gas-phase dissociative ionization e⁻ + Sr(C5Me5) → Sr⁺ + C5Me5 + 2 e⁻; B2GP-PLYP-D3(BJ)//ωB97X-D3(BJ) (remark: not checked against measurements); Eth (thermochemical, 0 K): 8.36 eV
gas-phase dissociative electron attachment e⁻ + AlH2(NMe3) → AlH(NMe3) + H⁻; PBE0-D3(BJ)//ωB97X-D3(BJ) (remark: not checked against measurements); Eth (thermochemical, 0 K): 1.96 eV
gas-phase dissociative ionization e⁻ + Co(MeCp)(CO)2 → Co(MeCp)(CO) + CO⁺ + 2 e⁻; PBE0-D3(BJ)//ωB97X-D3(BJ) (remark: not checked against measurements; the double hybrid and the other functionals disagree); Eth (thermochemical, 0 K): 15.38 eV
gas-phase dipolar dissociation e⁻ + SnCl₂(AsH₃) → SnCl₂⁻ + AsH₃⁺ + e⁻; r2SCAN-D4//ωB97X-D3(BJ) (remark: not checked against measurements); Eth (thermochemical, 0 K): 8.42 eV
gas-phase dissociative ionization e⁻ + InCl2(Me-amd) → InCl2 + Me-amd⁺ (rearranged) + 2 e⁻, Me-amd: N,N'-dimethylacetamidinato; PBE0-D3(BJ)//ωB97X-D3(BJ) (remark: not checked against measurements); Eth (thermochemical, 0 K): 11.55 eV
dissociative electron capture by gaseous BH(NH₃) to form atomic hydrogen and B(NH₃)⁻ (a loose cluster of fragments); ωB97M-V//ωB97X-D3(BJ) (remark: not checked against measurements; a ground state's spin is unsure); Eth (thermochemical, 0 K): -0.08 eV
gas-phase electron–WF₄Cl₂ collision process yielding the WF₄Cl⁺ fragment ion, a neutral Cl atom and 2 free electrons; PBE0-D3(BJ)//ωB97X-D3(BJ) (remark: not checked against measurements); Eth (thermochemical, 0 K): 11.77 eV
SO₂(OH)⁺ + OH⁻ channel in the electron-impact ion-pair dissociation of gas-phase H₂SO₄, parent molecule: sulfuric acid; r2SCAN-D4//ωB97X-D3(BJ) (remark: not checked against measurements); Eth (thermochemical, 0 K): 11.61 eV
gas-phase DEA reaction HfOCl + e⁻ → HfO⁻ + Cl; r2SCAN-D4//ωB97X-D3(BJ) (remark: not checked against measurements); Eth (thermochemical, 0 K): 3.79 eV
process AlHBr₂(g) + e⁻ → AlBr₂(g) + H⁺(g) + 2e⁻; B2GP-PLYP-D3(BJ)//ωB97X-D3(BJ) (remark: not checked against measurements); Eth (thermochemical, 0 K): 16.96 eV
the gas-phase dissociative ionization e⁻ + Al(allyl)Me2 → AlMe2⁺ + allyl + 2 e⁻; r2SCAN-D4//ωB97X-D3(BJ) (remark: not checked against measurements); Eth (thermochemical, 0 K): 8.94 eV
the gas-phase ion-pair formation e⁻ + Zn(CH2Ph)Cl → Zn(CH2Ph)⁺ + Cl⁻ + e⁻; B2GP-PLYP-D3(BJ)//ωB97X-D3(BJ) (remark: not checked against measurements); Eth (thermochemical, 0 K): 7.62 eV
gas-phase DEA reaction SiF₂Br + e⁻ → SiF₂⁻ + Br; B2GP-PLYP-D3(BJ)//ωB97X-D3(BJ) (remark: not checked against measurements); Eth (thermochemical, 0 K): 1.67 eV
loss of neutral OAc on electron ionization of gas-phase Mn(OAc) to leave Mn⁺ and 2 free electrons; PBE0-D3(BJ)//ωB97X-D3(BJ) (remark: not checked against measurements); Eth (thermochemical, 0 K): 10.89 eV
the gas-phase dissociative electron attachment e⁻ + HfF3(NH2) → HfF3⁻ + NH2; PBE0-D3(BJ)//ωB97X-D3(BJ) (remark: not checked against measurements); Eth (thermochemical, 0 K): 3.39 eV
gas-phase dissociative ionization e⁻ + SnMeCl2 → SnMeCl + Cl⁺ + 2 e⁻; ωB97M-V//ωB97X-D3(BJ) (remark: not checked against measurements); Eth (thermochemical, 0 K): 15.50 eV